At the r²SCAN level, the neutral V_{As} defect in B1 InAs (32-site supercell) shows a D(E) averaged from about 0.4 eV below to about 0.4 eV above E_F of 0.417 states/eV per atom.
At the HSE06 level, the In_{Ga} defect in Ti2Ru3Ga (space group P-3m1, trigonal) (site fraction 1/6) shows a D(E) averaged from about 0.4 eV below to about 0.4 eV above E_F of 0.400 states/eV per atom.
According to HSE06, Nb2Mn3Al (space group P63/mmc, hexagonal) has a D(E) averaged from about 0.4 eV below to about 0.4 eV above E_F of 0.574 states/eV per atom, a spin polarization P close to the Fermi level of -17.12 % and a largest single-site spin moment (m_max) of 2.835 μB.
At the SOGGA level, Pd3In7 (space group Im-3m, cubic) shows a D(E) averaged from about 0.4 eV below to about 0.4 eV above E_F of 0.234 states/eV per atom.